DFT results

WMoS2Te2 in Pm, neutral S-on-Te antisite (site 4 of 4), 24-atom cell | DD-PBE0 | calculated largest eigenvalue gap in the neighborhood of the Fermi level: 0.941 eV | calculated E_gap (HOMO-LUMO): 0.941 eV
GdPtSi, (110)-cut slab, about 7 Å thick, with nickel in place of the outermost platinum | DFT (PBEsol) | magnetization M: 2.4 μB/atom
Co3Al in I4/mmm, tetragonal | DFT (r2SCAN) | magnetization M: 1.2 μB/atom
CuTe2Se2 in P-1, triclinic, neutral Se on the Te site, periodic cell with 30 atoms | DFT (PBEsol) | average outward displacement of the defect's nearest neighbors: -0.039 Å | largest displacement of a host atom: 0.168 Å
PbSbO2I in P21/m | DFT (PBEsol) | isotropic aggregate V_S: 1.187 km s⁻¹ | θ_D from elastic constants: 139.0 K
Pb5S3Te2(010) slab in R-3m, rhombohedral, t_film = 4.3 Å | DFT (PBEsol) | ionization energy: 4.7 eV
L12 Pt3In in Pm-3m, As substituting for In, 12.5% As | MS-B86bl | density of states within about 0.4 eV of the Fermi energy: 0.603 states/eV per atom
Ru2Zn11In in Pmma, orthorhombic, dopant pair: middle | optB88-vdW (remark: doubtful: it includes the strain energy of another functional's geometry) | pairwise interaction energy ΔE_int (positive = repulsive): -0.107 eV